First-principles data

With rSCAN, we obtain for a sheet of InSe (+4% uniaxial strain along a shortest lattice vector) an electron affinity χ of 3.9 eV. With LDA, we obtain for WC-type NbN (P-6m2) an electronic density of states near the Fermi level (within about 0.2 eV) of 0.124 states/eV per atom and an energy difference ΔE with respect to the I41md phase of -29.49 meV atom⁻¹. With revPBE, we obtain for Ni6Pd (No. 71) (biaxial ε_∥ = +0.8%, (010) plane) a net magnetic moment μ of 0.6 μB/atom. Calculations on BiVC2 (P63mc) (-1.2% biaxial strain in the (0001) plane) with SevenNet-0+D3(BJ) (machine-learned potential) (remark: doubtful: it relaxed to a cell whose proportions differ from the given one's by over 8%; without LO-TO splitting) yield a maximum zone-center phonon frequency (no LO-TO splitting) of 829 1/cm.